DFT results

| Crystal | Symmetry | System | Functional | Remark | max. atomic spin moment ms [μ_B] |
|---|---|---|---|---|---|
| Tl2VCS | P-6m2 | (11-20) surface, 6.8 Å film | r2SCAN+rVV10 | doubtful | 1.194 |